Simulation summary

crystal, symmetry, system, functional, remark, result
Ca5SbP2, Fmmm, -, DFT (LDA), -, electronic density of states near the Fermi level (within about 0.4 eV) 0.292 states/eV per atom
rhombohedral Hf3Ti4C2N5, R3m, "Zr substitutional on Hf (site 2 of 3), 16.7% Zr-doped", DFT-r2SCAN, -, electronic density of states near the Fermi level (within about 0.4 eV) 0.329 states/eV per atom
cubic perovskite strontium ferrate(IV), -, "Hf substitutional on Sr, 1 in every 7 substituted", DFT-PBEsol, -, electronic density of states near the Fermi level (within about 0.4 eV) 0.340 states/eV per atom; spin polarization near the Fermi level -46.33 %; total spin magnetic moment of the cell 22.26 μB; largest local spin magnetic moment μ_spin 2.657 μB
orthorhombic Ti6InBi, Amm2, "neutral In on the Ti site (site 4 of 4), 32-atom supercell", DFT-r2SCAN, -, electronic density of states near the Fermi level (within about 0.4 eV) 1.093 states/eV per atom
cubic InNiGe, F-43m, "neutral Ni on the Ge site, 24-atom supercell", DFT-PBEsol, -, electronic density of states near the Fermi level (within about 0.4 eV) 0.501 states/eV per atom
HfRuGa5, P4/mmm, "W substituting for Hf, 1 in 4", OFR2, -, electronic density of states near the Fermi level (within about 0.4 eV) 0.378 states/eV per atom
PtIn2, Fm-3m, "Sn substituting for Pt, 1 in 8", OFR2, -, electronic density of states near the Fermi level (within about 0.4 eV) 0.368 states/eV per atom
tetragonal PtAlO4, I4_1md, -, AM05, -, electronic density of states near the Fermi level (within about 0.4 eV) 0.448 states/eV per atom
Ca2La2Ir8As5P3, Imm2, -, DFT-PBEsol, -, electronic density of states near the Fermi level (within about 0.4 eV) 0.478 states/eV per atom
orthorhombic Au8Ag3In2, Cmmm, -, r2SCAN+D4+SOC, doubtful, electronic density of states near the Fermi level (within about 0.4 eV) 0.303 states/eV per atom
Cr3HfTi2N6, P3m1, "Ni substituting for Cr (site 1 of 3), 1 in 12", DFT-HSE06, -, electronic density of states near the Fermi level (within about 0.4 eV) 0.172 states/eV per atom; spin polarization near the Fermi level -10.46 %; total spin magnetic moment of the cell 31.25 μB; largest local spin magnetic moment μ_spin 2.609 μB
hexagonal TiNbCAs, P6_3mc, "neutral Nb vacancy, 32-atom supercell", DFT-r2SCAN, -, electronic density of states near the Fermi level (within about 0.4 eV) 0.401 states/eV per atom